Calculated properties

A neutral sulfur vacancy (next to 3 W) in WMo₃S₄Te₄ [#187] (48-atom cell, from the pure elements) was studied in DFT (LDA) (remark: doubtful: it includes the strain energy of another functional's geometry), where its E_form equals 4.63 eV.
Within DFT (r2SCAN), a neutral barium vacancy (site 1 of 2) in barium indium tungsten oxide (Ba₃In₂WO₉) [#164] (45-atom cell, from the pure elements) is found to have an E_form of 9.11 eV.